First-principles data

## Mo [Im$\bar{3}$m], Cu-Cl complex formed by replacing two Mo atoms with one Cu and one Cl, d = 2.60 Å vs 2.73 Å on the ideal lattice, 1 host neighbor in common, 108-site cell
r2SCAN results
change in relaxation volume upon pair formation: 1.8 Å3
greatest distance moved by a host atom: 0.07 angstrom
partial charge on copper from Bader analysis: -0.34 e
minimum Cu-Mo distance: 2.57 angstrom
off-center displacement of Cu: 0.24 angstrom
partial charge on chlorine from Bader analysis: -0.76 e